DFT results

Calculations on the transition state of the gas-phase ligand exchange Ir(Me-amd)(CO)2 + SiH2Cl2 → IrCl(CO)2 + SiH2ClN(C(CH3)(NCH3))(CH3) (singlet path; Me-amd: N,N'-dimethylacetamidinate) with ωB97X-D3(BJ) yield a breaking Ir–N bond length of 2.09 Å, a Mayer bond order of the breaking Ir–N bond of 0.87, a breaking Si–Cl bond length of 2.19 Å, a Mayer bond order of the breaking Si–Cl bond of 0.94, a forming Ir–Cl bond length of 3.23 Å and an Ir–Cl Mayer bond order (forming bond) of 0.11.
With LAK on r²SCAN geometries, we obtain for P-4m2 GaAlAs<sub>2</sub> with 6.8×10²⁰ Te atoms/cm³ occupying 3.12% of the As positions (ordered alloy, periodic array of neutral dopants, at the undoped r2SCAN lattice, no spin-orbit coupling) (remark: not checked against measurements) a penetration of the Fermi level into the rigid conduction band of the undoped host filled with as many electrons of 0.391 eV and a density of states at the Fermi energy for a rigid-band model of the pristine host with equal electron density of 5.3e+21 per eV per cm³.